Simulation summary

According to SevenNet-l3i5 (machine-learned potential), ZnIr2Sr [R-3m, no. 166] has a bulk modulus of 71 GPa.

At the MACE-MPA-0 (machine-learned potential) level, CuK4RbO2S [P4/mmm, no. 123] shows a bulk modulus of 22 GPa.

At the DFT-r2SCAN level, AlWO4 [P21/c, no. 14] shows a bulk modulus of 246 GPa.

At the DFT-PBEsol level, AgLuFr2I6 [Fm-3m, no. 225] shows a bulk modulus of 23 GPa.

According to DFT-PBEsol, Mg2HfGeSe6 [R3] has a bulk modulus of 62 GPa.

At the DFT-PBEsol level, SbGaO2S [P4mm, no. 99] shows a bulk modulus of 106 GPa.

At the DFT-PBEsol level, GaAl3NbZr [R3m, no. 160] shows a bulk modulus of 135 GPa.

At the DFT-PBEsol level, ScAlN2 [Cmmm] shows a bulk modulus of 227 GPa.

At the DFT-PBEsol level, K4H2ClBr [P2/m, no. 10] shows a bulk modulus of 15 GPa.

At the PET-MAD-S 1.6 (machine-learned potential) level, Cd3Hg2S2Te3 [Imm2, no. 44] shows a bulk modulus of 45 GPa.

At the DFT-PBEsol level, ZrTi2Mg2 [I4/mmm, no. 139] shows a bulk modulus of 68 GPa.

At the MACE-MPA-0 (machine-learned potential) level, PdRu3Zr2Si3 [Amm2, no. 38] shows a bulk modulus of 193 GPa.

According to rVV10, ZrWPtS6 [P3m1] has a bulk modulus of 47 GPa.

According to DFT-PBEsol, Ga3AuBa [I4mm, no. 107] has a bulk modulus of 65 GPa.

At the DFT-PBEsol level, LiSb3O4Cl2 [Amm2, no. 38] shows a bulk modulus of 56 GPa.

According to DFT-HSE06, Au7Fe [Fm-3m, no. 225] (remark: not the ground state) has a bulk modulus of 125 GPa.